Within r2SCAN, RuSc₁₆Bi₁₅S₄₈ (R3, rhombohedral) (remark: the magnetic order is undecided) is found to have a largest atomic moment of 3.09 μB, a magnetisation of 0.03 T and a lead of parallel spins over the best other order of -1 meV per magnetic atom.
Within r2SCAN+rVV10, ε-FeSi (P2₁3, cubic) (remark: the magnetic order is undecided) is found to have a largest atomic moment of 1.48 μB, a magnetisation of 0.00 T, a size of the spin polarisation at Fermi level of 0.00 % and a lead of parallel spins over the best other order of -1 meV per magnetic atom. Measurements on FeSi (phase not stated) find a saturation moment per atom of 0.1 μB (5 K, disordered alloy, per Fe atom, magnetisation measurements).
Co₁₂SrO₁₉ (P6₃/mmc, hexagonal) was studied in r2SCAN, where its largest atomic moment equals 2.67 μB, its magnetisation equals 0.00 T and its lead of parallel spins over the best other order equals -37 meV per magnetic atom.
Within r2SCAN, PrCo12B6 (R-3m) (remark: 4f moments left out) is found to have a largest atomic moment of 1.35 μB, a magnetisation of 0.59 T, a size of the spin polarisation at Fermi level of 27 % and a lead of parallel spins over the best other order of 22 meV per magnetic atom. In experiments on PrCo12B6 (R-3m), the saturation moment per atom is 0.427 μB (4 K, at 2 T).
Mn₁₃Cu₁₁O₃₂ (C2/m, monoclinic) was studied in r2SCAN+U, where its largest atomic moment equals 3.42 μB, its magnetisation equals 0.77 T, its size of the spin polarisation at Fermi level equals 100 % and its lead of parallel spins over the best other order equals -20 meV per magnetic atom.
ZnGdKTe₃ (Cmcm, orthorhombic) was studied in r2SCAN, where its largest atomic moment equals 7.02 μB, its magnetisation equals 0.00 T and its lead of parallel spins over the best other order equals -2 meV per magnetic atom.
Within r2SCAN+D4, VSe₂I₂ (C2/m, monoclinic) is found to have a largest atomic moment of 1.32 μB, a magnetisation of 0.00 T and a lead of parallel spins over the best other order of -42 meV per magnetic atom.
Within B3LYP, Ta₁₆NiBa₇O₄₈ (Cm, monoclinic) (remark: the magnetic order is undecided) is found to have a largest atomic moment of 1.68 μB and a magnetisation of 0.02 T.